Calculated properties

Cs2AlGaC4O12 (space group P-1) (+2% uniaxial strain along [100]) was studied in DFT-HSE06, where its theoretical band-gap energy equals 6.10 eV.
Within DFT-PBEsol, PtNi7 (space group P-6m2) (+1.5% uniaxial strain along [11-20]) is found to have a N(E) within ~0.2 eV of E_F of 1.911 states/eV per atom, a spin polarization near E_F of -79.81 %, a maximum spin magnetic moment on a single atom of 0.719 Bohr magnetons, an elastic strain energy of 2.044 meV atom⁻¹ and a uniaxial stress (tension positive) of 3.583 GPa.
Within MACE-MPA-0 (machine-learned potential), V2Zn3O8 (space group R-3m) is found to have a cell volume per atom of 11.8 A^3/atom.
Pb2Cd5Se7 (space group R3m) was studied in DFT-r2SCAN, where its hole effective mass (harmonic mean over directions) equals 1.395 m0.
Within TM, SnMoHfS6 (space group Cm) (remark: doubtful: it includes the strain energy of another functional's geometry) is found to have an enthalpy of formation of -0.89 eV atom⁻¹.
CdPb4Te5 (space group I4/mmm) was studied in PET-OMAD-S (machine-learned potential), where its polycrystalline shear modulus in the Voigt-Reuss-Hill approximation equals 20.29 GPa, its polycrystalline Young's modulus (Hill) equals 52.37 GPa, its second-order elastic constant C11 equals 67.70 GPa, its second-order elastic constant C12 equals 46.94 GPa, its second-order elastic constant C13 equals 9.14 GPa and its second-order elastic constant C33 equals 109.5 GPa.
Hf2MoSi2 (space group C2/m) was studied in DFT-PBEsol, where its density ρ equals 10.12 g/cm3, its mean NN distance equals 2.511 Å, its a-axis length equals 10.87 Å, its lattice parameter b equals 3.577 Å, its lattice parameter c equals 9.802 Å and its conventional unit-cell parameter β equals 118.7 deg.
Within PET-OMat-S (machine-learned potential), AlCuCo2 (space group P4/mmm) is found to have a cell volume per atom of 11.4 A^3/atom.
K2BiLuF8 (space group P4/mmm) was studied in PBEsol+D3(BJ), where its electron band mass equals 0.63 m0.
Na4UO5 (space group I4/m) (+0.75% uniaxial strain along [001]) was studied in PBEsol+SOC, where its theoretical band-gap energy equals 1.84 eV.
MoRu8 (space group I4/mmm) was studied in DFT-r2SCAN, where its a-axis length equals 8.080 Å, its lattice parameter c equals 3.800 Å, its density ρ equals 12.11 g/cm3 and its mean NN distance equals 2.671 Å.
Within SevenNet-0 (machine-learned potential), AlNiPdHf (space group P-3m1) is found to have a lowest optical phonon frequency at Γ (imaginary shown as negative) of 70.00 cm⁻¹.
rock-salt InN (space group Fm-3m) was studied in DFT-r2SCAN, where its enthalpy of formation equals 0.07 eV atom⁻¹. As measured, InN (wurtzite, P63mc) has a formation enthalpy of -19.3 kJ/mol.
Within rVV10, WTiV2S8 (space group Pmm2) (remark: without LO-TO splitting) is found to have a highest optical phonon frequency at Γ of 398 cm⁻¹.
Ni4Fe3 (space group R3) was studied in EAM (force field), where its lowest optical phonon frequency at Γ (imaginary shown as negative) equals 151.8 cm⁻¹.
Fe3N8 (space group R-3m) (120° magnetic order) was studied in DFT-HSE06, where its theoretical band-gap energy equals 0.00 eV.